Computed values

BaZn2O3 [Immm], (011) surface by r²SCAN → surface energy 0.81 J/m2
Ca₂GeO₄ [P2₁/c], (103̄) face by r²SCAN → surface energy 0.93 J/m2
TiMoAs₂ [P3̄m1], (101̄3) face by r²SCAN → surface energy 1.27 J/m2
Th5Rh2 [C2/c], (310) surface by r²SCAN → surface energy 1.29 J/m2
Ti2Si3 [Fmmm], (113) surface by r²SCAN → surface energy 1.49 J/m2
ScZn₁₂ [I4/mmm], (321) face by r²SCAN → surface energy 1.16 J/m2
Ba5Al6O14 [Cmc21], (101) surface by r²SCAN → surface energy 0.93 J/m2
Zr4AlGe [I422], (321) surface by r²SCAN → surface energy 2.03 J/m2
Ta₂WOs [Fm3̄m], (111) face by r²SCAN → surface energy 3.72 J/m2
HfZrO [P2₁/c], (010) face by r²SCAN → surface energy 1.92 J/m2
Ho₃GaO₆ [Cmc2₁], (110) face by r²SCAN → surface energy 1.16 J/m2
MoSn₂ [P6₂22], (202̄3) face by r2SCAN+rVV10 → surface energy 1.45 J/m2
Zr₂Ga₃ [Fdd2], (110) face by r2SCAN+rVV10 → surface energy 2.00 J/m2
SrSCl [Immm], (011) face by r2SCAN+U → surface energy 0.18 J/m2
CuCo₄Se₈ [F4̄3m], (211) face, spin-unpolarized by r²SCAN → surface energy 0.63 J/m2
Bi₃Cu₂Sb₃O₁₄ [R3̄m], (101̄1) face by r2SCAN+rVV10 → surface energy 1.29 J/m2